First-principles data

r2SCAN predicts that a Ga atom (bonded to 4 O at 1.77 to 1.91 Å) in amorphous InGaZnO4 of low density (4.75 g/cm³) (defect-free, quenched sample 4) (remark: such values missed their lab check; a learned potential made the glass) has a gallium-71 quadrupolar coupling C_Q of -25.0 MHz and an asymmetry parameter of the nuclear quadrupole interaction of 0.88.